Simulation summary

rhombohedral Ta₅CN₄ (R3̄m), at p = 4.5 GPa by DFT-PBE => electronic density of states near the Fermi level (within about 0.2 eV) 0.370 states/eV per atom
GaBP2 (P-4m2), at 1.5 GPa by DFT-r2SCAN => volume 15 Å³/atom
tetragonal TiPbBa₂O₆ (P4mm) by DFT-r2SCAN => modulus of rigidity (Hill average) 77.80 GPa, polycrystalline Young's modulus (Hill) 193.6 GPa, C11 266.2 GPa, C12 82.74 GPa, C13 75.33 GPa
rhombohedral Pt₂CoFe (R3m) by DFT-PBEsol => net magnetization 1.3 μB per atom